DFT results

P42/mnm RuO2(100) on P42/mnm GeO2(110), fit 2 | r2SCAN+rVV10 (remark: this method failed a lab check: work of separation) | work of separation 0.392 J/m²
Pnma YF3(010) on F-43m InAs(110) | r2SCAN+rVV10 | work of separation 0.371 J/m² | shortest distance across 2.52 Å | interface dipole -0.0738 eV
Fm-3m TiN(100) on Pm-3m ScF3(100) | r2SCAN+rVV10 (remark: this method failed a lab check: work of separation) | work of separation 0.556 J/m²
F-43m ZnS (110) grown on I4_1/amd TiO2 (112), coincidence cell 3 | r2SCAN+rVV10 | work of separation 0.683 J/m² | shortest distance across 2.04 Å | interface dipole 0.362 eV
Pm-3m BaZrO3(100) on Pa-3 PtP2(100) | r2SCAN+rVV10 | work of separation 1.19 J/m² | shortest distance across 1.65 Å | interface dipole -2.02 eV
P-3m1 CaI2(0001) on P63/m LaBr3(10-10) | r2SCAN+rVV10 | work of separation 0.147 J/m² | shortest distance across 3.79 Å | interface dipole -0.173 eV
Fm-3m RbF (100) grown on Pmn2_1 AgCu2PS4 (010) | r2SCAN+rVV10 | work of separation 0.257 J/m² | shortest distance across 2.07 Å | interface dipole -1.85 eV
Fm-3m Ca (100) grown on Fm-3m SrO (100), coincidence cell 2 | r2SCAN+rVV10 (remark: this method failed a lab check: work of separation) | work of separation 0.478 J/m²
Fm-3m NaF (100) grown on Pnnm CaBr2 (110), coincidence cell 2 | r2SCAN+rVV10 | work of separation 0.126 J/m² | shortest distance across 3.11 Å | interface dipole -0.150 eV
Fm-3m NaI (100) grown on P-4m2 InGaSb2 (001) [zincblende (100)] | r2SCAN+rVV10 | work of separation 0.415 J/m² | shortest distance across 3.27 Å | interface dipole -0.784 eV
Fm-3m Ar (110) grown on F-43m SiC (110) | r2SCAN+rVV10 | work of separation 0.114 J/m² | shortest distance across 3.18 Å | interface dipole -0.336 eV
Fm-3m PbS (111) grown on R-3c Al2O3 (0001) | r2SCAN+rVV10 | work of separation 1.04 J/m² | shortest distance across 2.27 Å | interface dipole 0.292 eV
Fm-3m NaF (100) grown on P6_3/mmc MoSe2 (0001) | r2SCAN+rVV10 | work of separation 0.245 J/m² | shortest distance across 3.15 Å | interface dipole -0.112 eV
P6_3mc AlN (10-10) grown on P4_2/mnm SnO2 (100), coincidence cell 2 | r2SCAN+rVV10 | work of separation 1.93 J/m² | shortest distance across 1.72 Å | interface dipole -0.677 eV
R-3m PtCoO2 (01-12) grown on Fm-3m BaSe (100) | r2SCAN+rVV10 (remark: this method failed a lab check: work of separation) | work of separation 0.808 J/m²
Fm-3m RbF(100) on P41212 TeO2(100) | r2SCAN+rVV10 | work of separation 0.356 J/m² | shortest distance across 2.21 Å | interface dipole -0.409 eV
Fm-3m CaF2(110) on Immm CsO(011) | r2SCAN+rVV10 | work of separation 0.345 J/m² | shortest distance across 2.34 Å | interface dipole 1.45 eV
Pbam Bi2Al4O9(100) on F-43m CdTe(110) | r2SCAN+rVV10 | work of separation 0.144 J/m² | shortest distance across 3.43 Å | interface dipole -0.0235 eV
Cmc2_1 Gd3GaO6 (110) grown on P4/mmm K2PdCl4 (201) | r2SCAN+rVV10 | work of separation 0.536 J/m² | shortest distance across 2.53 Å | interface dipole 0.926 eV
Fm-3m CoSi2(111) on I4/mmm NbGa3(001), fit 2 | r2SCAN+rVV10 | work of separation 2.74 J/m² | shortest distance across 2.37 Å | contact potential 0.818 eV
Fm-3m BaF2 (110) grown on I4/mmm Ba2ZrO4 (001), coincidence cell 2 | r2SCAN+rVV10 | work of separation 0.518 J/m² | shortest distance across 2.65 Å | interface dipole 0.0716 eV
Fm-3m CaF2 (110) grown on R-3m RbSmO2 (10-14) | r2SCAN+rVV10 | work of separation 1.01 J/m² | shortest distance across 2.33 Å | interface dipole 0.710 eV
R-3m Pt3Te4 (0001) grown on P-3m1 MgO2H2 (0001) | r2SCAN+rVV10 (remark: this method failed a lab check: work of separation) | work of separation 0.257 J/m²
Fm-3m Au (110) grown on Im-3m Cr (110), coincidence cell 3 | r2SCAN+rVV10 | work of separation 3.39 J/m² | shortest distance across 2.63 Å | contact potential 0.215 eV